Calculated properties

At the GGA-PBEsol level, cubic Cd3SbCl3 (#221) shows an average DOS within approximately ±0.2 eV of the Fermi level of 0.110 states/eV per atom, a Voigt–Reuss–Hill shear modulus of 20.56 GPa, an aggregate Young's modulus Y (VRH) of 54.45 GPa, a single-crystal elastic constant C11 of 99.35 GPa, a single-crystal elastic constant C12 of 27.77 GPa and a single-crystal elastic constant C44 of 13.94 GPa. At the GGA-PBEsol level, A15 V3Ge (Pm-3n) (+1% uniaxial strain along [110]) shows an average DOS within approximately ±0.2 eV of the Fermi level of 1.524 states/eV per atom, a ΔE vs. the undeformed cell of 0.000 meV atom⁻¹ and a stress along the uniaxial loading direction (positive for tension) of 1.095 GPa. At the r2SCAN+D3(BJ)-ATM level, cubic Hf3AuN (#221) (biaxially strained by +2% in the (110) plane) shows an average DOS within approximately ±0.2 eV of the Fermi level of 0.526 states/eV per atom, a ΔE vs. the undeformed cell of 12.52 meV atom⁻¹ and an average in-plane stress (σxx + σyy)/2 (tensile > 0) of 5.880 GPa. According to r²SCAN, cubic UCo4Sn (#216) has an average DOS within approximately ±0.2 eV of the Fermi level of 1.085 states/eV per atom. At the OFR2 level, In4Bi (P-3m1) shows an average DOS within approximately ±0.2 eV of the Fermi level of 0.421 states/eV per atom. According to r²SCAN, Sr2NiAuAl4 (Amm2) (-3% biaxial strain in the (001) plane, other dimensions held) has an average DOS within approximately ±0.2 eV of the Fermi level of 0.442 states/eV per atom and an average in-plane stress (σxx + σyy)/2 (tensile > 0) of -5.897 GPa. According to EV93, orthorhombic TaW3 (#71) (biaxially strained by +3% in the (100) plane) has an average DOS within approximately ±0.2 eV of the Fermi level of 0.413 states/eV per atom and a Fermi-surface average of vF of 6.776 10⁵ m/s. According to LDA, CaAu4Bi4 (I4/m) has an average DOS within approximately ±0.2 eV of the Fermi level of 0.395 states/eV per atom. According to MN12-L, monoclinic Ta2Nb2CN3 (#8) (uniaxial ε_[100] = -3%, ε⊥ = 0) has an average DOS within approximately ±0.2 eV of the Fermi level of 0.286 states/eV per atom. At the BEEF-vdW level, tetragonal Au7Li (#139) (in the Au7Cu lattice) (remark: doubtful) shows an average DOS within approximately ±0.2 eV of the Fermi level of 0.277 states/eV per atom. According to MS2, cubic K2BiRuO6 (#225) has an average DOS within approximately ±0.2 eV of the Fermi level of 0.522 states/eV per atom, a spin polarisation of the electronic states near the Fermi level of 85.24 % and a maximum atom-resolved spin moment of 0.727 μB. According to HSE, tetragonal V7Rh (#139) has an average DOS within approximately ±0.2 eV of the Fermi level of 0.625 states/eV per atom. According to LDA (VWN), tetragonal Ru4Pd4Ni (#139) (uniaxial strain ∥ [001]: +2%) has an average DOS within approximately ±0.2 eV of the Fermi level of 1.483 states/eV per atom. At the r²SCAN level, Nb7Cu (I4/mmm) (+3.6% shear strain between [001] and [100]) shows an average DOS within approximately ±0.2 eV of the Fermi level of 1.004 states/eV per atom, a ΔE vs. the undeformed cell of 2.923 meV atom⁻¹ and a shear stress τ of 1.437 GPa. At the OFR2 level, V3TeSe (Cmcm) (remark: doubtful) shows an average DOS within approximately ±0.2 eV of the Fermi level of 0.803 states/eV per atom. At the r2SCAN+rVV10 level, orthorhombic TaMo3Ir2Co2 (#42) shows an average DOS within approximately ±0.2 eV of the Fermi level of 0.685 states/eV per atom.